formula  symmetry  method  remark  ΔE_mix vs. C2/m Sc2O3 and C2/m La2O3 [meV atom⁻¹]
La4O9Sc2  Cm, monoclinic  HSE06  doubtful: the cell and its end members may not have kept one structure  51.63